Relaxed structures from a DFT study of the reaction PH2C(CH3)3(g) → PHC(CH3)3* + H* (dissociative adsorption) at the two atoms of one dimer (bare As and bare As) on clean InAs(001)-β2(2×4)

They can include metastable forms and reference structures, such as a clean host or a free molecule. Learned potentials proposed many of the starting structures, and made any amorphous part.

A slab (As56C4H35In44P), relaxed in r2SCAN+rVV10 with the first 56 atoms held:
140
Lattice="17.2042 0 0 0 17.2042 0 0 0 27.5" pbc="T T F"
H 0.987 0 6
H 3.314 0 6
H 7.615 0 6
H 9.589 0 6
H 11.916 0 6
H 16.217 0 6
H 3.314 4.301 6
H 5.288 4.301 6
H 7.615 4.301 6
H 11.916 4.301 6
H 13.89 4.301 6
H 16.217 4.301 6
H 0.987 8.602 6
H 3.314 8.602 6
H 7.615 8.602 6
H 9.589 8.602 6
H 11.916 8.602 6
H 16.217 8.602 6
H 3.314 12.903 6
H 5.288 12.903 6
H 7.615 12.903 6
H 11.916 12.903 6
H 13.89 12.903 6
H 16.217 12.903 6
As 2.15 0 6.994
As 6.452 0 6.994
As 10.753 0 6.994
As 15.054 0 6.994
As 2.15 4.301 6.994
As 6.452 4.301 6.994
As 10.753 4.301 6.994
As 15.054 4.301 6.994
As 2.15 8.602 6.994
As 6.452 8.602 6.994
As 10.753 8.602 6.994
As 15.054 8.602 6.994
As 2.15 12.903 6.994
As 6.452 12.903 6.994
As 10.753 12.903 6.994
As 15.054 12.903 6.994
In 2.15 2.15 8.514
In 6.452 2.15 8.514
In 10.753 2.15 8.514
In 15.054 2.15 8.514
In 2.15 6.452 8.514
In 6.452 6.452 8.514
In 10.753 6.452 8.514
In 15.054 6.452 8.514
In 2.15 10.753 8.514
In 6.452 10.753 8.514
In 10.753 10.753 8.514
In 15.054 10.753 8.514
In 2.15 15.054 8.514
In 6.452 15.054 8.514
In 10.753 15.054 8.514
In 15.054 15.054 8.514
As 12.897 2.102 9.968
As 4.324 2.181 10.027
As 0.048 2.254 9.967
As 8.619 2.257 10.017
As 8.618 6.345 10.015
As 4.326 6.425 10.031
As 12.899 10.718 9.967
As 4.326 10.779 10.028
As 0.048 10.855 9.966
As 8.619 10.851 10.017
As 8.621 14.946 10.022
As 4.326 15.023 10.03
As 12.971 6.443 10.139
As 17.193 6.416 10.128
As 12.973 15.044 10.14
As 17.191 15.017 10.133
In 8.696 0.001 11.348
In 8.694 8.594 11.356
In 4.383 0.001 11.46
In 16.98 0.126 11.477
In 4.39 8.603 11.471
In 16.987 8.725 11.474
In 13.329 0.072 11.562
In 13.123 4.169 11.599
In 4.437 4.302 11.636
In 13.303 8.685 11.559
In 13.163 12.78 11.605
In 4.441 12.899 11.636
In 17.147 4.233 11.697
In 8.664 4.306 11.7
In 17.138 12.828 11.704
In 8.678 12.895 11.701
As 2.096 0.009 12.842
As 6.57 -0.001 12.846
As 2.099 8.612 12.848
As 10.927 8.601 12.775
As 10.945 17.189 12.791
As 6.576 8.597 12.857
As 15.115 3.427 13.235
As 2.254 4.303 13.212
As 10.855 4.288 13.187
As 2.258 12.899 13.208
As 10.883 12.887 13.22
As 15.174 0.924 13.267
As 6.535 4.305 13.327
As 15.172 9.506 13.255
As 15.12 12.009 13.261
As 6.543 12.896 13.33
In 2.904 1.99 14.331
In 10.208 1.979 14.293
In 2.918 6.62 14.319
In 2.913 10.592 14.338
In 10.194 10.572 14.313
In 2.902 15.218 14.315
In 10.193 15.206 14.306
In 10.465 6.63 14.445
H 13.882 6.116 14.525
In 6.562 1.91 14.645
In 6.559 15.294 14.647
In 6.597 6.693 14.666
In 6.577 10.5 14.665
P 12.964 6.593 15.49
H 13.586 7.827 15.787
H 13.167 3.685 15.869
As 4.475 1.239 16.243
As 8.663 1.244 16.235
As 8.684 7.322 16.241
As 4.478 7.354 16.238
As 4.466 15.961 16.236
As 8.653 15.965 16.243
H 15.326 4.958 16.343
As 4.479 9.84 16.251
As 8.674 9.808 16.262
H 11.648 4.215 16.628
C 12.734 4.167 16.75
C 13.335 5.556 16.983
C 14.846 5.455 17.189
H 15.301 6.438 17.324
H 12.945 3.537 17.618
H 11.582 6.347 18.024
H 15.047 4.863 18.086
C 12.659 6.237 18.176
H 13.083 7.225 18.369
H 12.811 5.626 19.069

A slab (As56C4H35In44P), relaxed in r2SCAN+rVV10 with the first 56 atoms held:
140
Lattice="17.2042 0 0 0 17.2042 0 0 0 27.5" pbc="T T F"
H 0.987 0 6
H 3.314 0 6
H 7.615 0 6
H 9.589 0 6
H 11.916 0 6
H 16.217 0 6
H 3.314 4.301 6
H 5.288 4.301 6
H 7.615 4.301 6
H 11.916 4.301 6
H 13.89 4.301 6
H 16.217 4.301 6
H 0.987 8.602 6
H 3.314 8.602 6
H 7.615 8.602 6
H 9.589 8.602 6
H 11.916 8.602 6
H 16.217 8.602 6
H 3.314 12.903 6
H 5.288 12.903 6
H 7.615 12.903 6
H 11.916 12.903 6
H 13.89 12.903 6
H 16.217 12.903 6
As 2.15 0 6.994
As 6.452 0 6.994
As 10.753 0 6.994
As 15.054 0 6.994
As 2.15 4.301 6.994
As 6.452 4.301 6.994
As 10.753 4.301 6.994
As 15.054 4.301 6.994
As 2.15 8.602 6.994
As 6.452 8.602 6.994
As 10.753 8.602 6.994
As 15.054 8.602 6.994
As 2.15 12.903 6.994
As 6.452 12.903 6.994
As 10.753 12.903 6.994
As 15.054 12.903 6.994
In 2.15 2.15 8.514
In 6.452 2.15 8.514
In 10.753 2.15 8.514
In 15.054 2.15 8.514
In 2.15 6.452 8.514
In 6.452 6.452 8.514
In 10.753 6.452 8.514
In 15.054 6.452 8.514
In 2.15 10.753 8.514
In 6.452 10.753 8.514
In 10.753 10.753 8.514
In 15.054 10.753 8.514
In 2.15 15.054 8.514
In 6.452 15.054 8.514
In 10.753 15.054 8.514
In 15.054 15.054 8.514
As 12.897 2.111 9.97
As 0.049 2.249 9.964
As 4.325 2.178 10.026
As 8.62 2.262 10.019
As 4.326 6.419 10.028
As 8.623 6.368 10.03
As 12.896 10.71 9.975
As 4.325 10.778 10.026
As 0.049 10.856 9.961
As 8.62 10.856 10.017
As 8.62 14.943 10.024
As 4.325 15.023 10.028
As 12.97 6.44 10.136
As 17.192 6.403 10.125
As 12.971 15.043 10.137
As 17.191 15.015 10.129
In 8.692 0.001 11.345
In 8.712 8.622 11.385
In 4.384 -0.001 11.46
In 16.979 0.122 11.474
In 4.39 8.599 11.461
In 16.997 8.717 11.452
In 13.327 0.074 11.553
In 13.159 4.179 11.602
In 4.439 4.297 11.634
In 13.297 8.668 11.567
In 13.133 12.782 11.613
In 4.437 12.899 11.633
In 17.136 4.221 11.701
In 8.676 4.312 11.7
In 17.147 12.829 11.695
In 8.668 12.889 11.708
As 2.096 0.006 12.84
As 10.942 0.02 12.786
As 2.097 8.603 12.833
As 10.943 8.631 12.832
As 6.569 17.202 12.847
As 6.567 8.6 12.855
As 2.255 4.293 13.203
As 10.88 4.302 13.222
As 15.19 9.499 13.23
As 15.124 12.006 13.235
As 2.252 12.898 13.206
As 10.859 12.89 13.206
As 15.173 0.909 13.261
As 15.118 3.412 13.255
As 6.538 4.299 13.328
As 6.53 12.891 13.328
In 2.901 1.985 14.332
In 10.193 1.991 14.32
In 2.896 6.611 14.314
In 10.183 6.623 14.313
In 2.887 10.584 14.331
In 2.902 15.216 14.313
In 10.206 15.221 14.273
In 10.427 10.591 14.508
In 6.56 15.286 14.642
In 6.56 1.902 14.652
In 6.553 6.693 14.659
In 6.549 10.499 14.666
H 13.87 10.349 15.569
H 13.963 13.104 16.046
P 12.584 10.512 16.131
H 12.224 13.425 16.061
As 4.47 1.234 16.245
As 4.448 7.356 16.24
As 4.439 9.84 16.247
As 8.666 15.942 16.228
As 4.468 15.955 16.233
As 8.652 1.222 16.251
As 8.643 7.372 16.258
As 8.608 9.856 16.252
C 13.079 13.152 16.685
H 12.523 9.335 16.911
C 12.83 11.831 17.417
H 13.226 13.946 17.423
H 10.685 12.181 17.649
H 14.946 11.397 17.698
C 14.032 11.472 18.29
C 11.554 11.918 18.256
H 13.881 10.528 18.816
H 11.336 10.978 18.767
H 14.179 12.256 19.038
H 11.679 12.694 19.016

A slab (As56C4H35In44P), relaxed in r2SCAN+rVV10 with the first 56 atoms held:
140
Lattice="17.2042 0 0 0 17.2042 0 0 0 27.5" pbc="T T F"
H 0.987 0 6
H 3.314 0 6
H 7.615 0 6
H 9.589 0 6
H 11.916 0 6
H 16.217 0 6
H 3.314 4.301 6
H 5.288 4.301 6
H 7.615 4.301 6
H 11.916 4.301 6
H 13.89 4.301 6
H 16.217 4.301 6
H 0.987 8.602 6
H 3.314 8.602 6
H 7.615 8.602 6
H 9.589 8.602 6
H 11.916 8.602 6
H 16.217 8.602 6
H 3.314 12.903 6
H 5.288 12.903 6
H 7.615 12.903 6
H 11.916 12.903 6
H 13.89 12.903 6
H 16.217 12.903 6
As 2.15 0 6.994
As 6.452 0 6.994
As 10.753 0 6.994
As 15.054 0 6.994
As 2.15 4.301 6.994
As 6.452 4.301 6.994
As 10.753 4.301 6.994
As 15.054 4.301 6.994
As 2.15 8.602 6.994
As 6.452 8.602 6.994
As 10.753 8.602 6.994
As 15.054 8.602 6.994
As 2.15 12.903 6.994
As 6.452 12.903 6.994
As 10.753 12.903 6.994
As 15.054 12.903 6.994
In 2.15 2.15 8.514
In 6.452 2.15 8.514
In 10.753 2.15 8.514
In 15.054 2.15 8.514
In 2.15 6.452 8.514
In 6.452 6.452 8.514
In 10.753 6.452 8.514
In 15.054 6.452 8.514
In 2.15 10.753 8.514
In 6.452 10.753 8.514
In 10.753 10.753 8.514
In 15.054 10.753 8.514
In 2.15 15.054 8.514
In 6.452 15.054 8.514
In 10.753 15.054 8.514
In 15.054 15.054 8.514
As 12.898 2.103 9.968
As 4.325 2.18 10.027
As 0.048 2.253 9.966
As 8.619 2.257 10.017
As 8.618 6.346 10.015
As 4.326 6.425 10.031
As 12.898 10.719 9.967
As 4.326 10.779 10.028
As 8.619 10.85 10.019
As 0.048 10.855 9.967
As 8.621 14.945 10.022
As 4.326 15.022 10.03
As 12.97 6.445 10.139
As 17.193 6.418 10.127
As 12.973 15.046 10.139
As 17.191 15.017 10.133
In 8.696 0 11.347
In 8.695 8.592 11.36
In 4.385 0 11.46
In 16.979 0.127 11.479
In 4.389 8.602 11.47
In 16.986 8.726 11.476
In 13.33 0.074 11.563
In 13.122 4.171 11.599
In 4.438 4.301 11.636
In 13.299 8.687 11.56
In 13.163 12.782 11.604
In 4.441 12.899 11.636
In 17.151 4.235 11.692
In 8.663 4.306 11.701
In 17.138 12.828 11.703
In 8.677 12.894 11.701
As 2.097 0.008 12.842
As 6.571 0 12.847
As 2.098 8.61 12.849
As 10.928 8.598 12.783
As 10.945 17.188 12.79
As 6.574 8.598 12.857
As 15.119 3.432 13.23
As 2.256 4.302 13.211
As 10.854 4.288 13.188
As 2.258 12.898 13.208
As 10.883 12.889 13.219
As 15.174 0.93 13.269
As 6.535 4.304 13.328
As 15.17 9.506 13.256
As 15.12 12.01 13.26
As 6.543 12.896 13.33
In 2.906 1.989 14.33
In 10.206 1.977 14.29
In 2.918 6.618 14.32
In 2.912 10.59 14.338
In 10.195 10.575 14.315
In 2.902 15.217 14.315
In 10.194 15.206 14.306
H 13.877 6.146 14.472
In 10.47 6.627 14.457
In 6.564 1.91 14.647
In 6.56 15.294 14.648
In 6.598 6.694 14.665
In 6.577 10.5 14.666
P 12.978 6.576 15.476
H 13.182 3.659 15.776
H 13.587 7.81 15.796
As 4.475 1.239 16.243
As 8.665 1.244 16.237
H 15.366 4.907 16.172
As 8.682 7.323 16.243
As 4.478 7.354 16.238
As 4.466 15.96 16.236
As 8.655 15.965 16.245
As 4.479 9.839 16.251
As 8.674 9.809 16.262
H 11.703 4.176 16.618
C 12.792 4.119 16.688
C 13.412 5.499 16.925
C 14.931 5.385 17.053
H 15.398 6.363 17.188
H 13.042 3.468 17.529
H 15.174 4.771 17.925
H 11.722 6.278 18.073
C 12.803 6.152 18.169
H 13.25 7.127 18.369
H 12.991 5.513 19.035
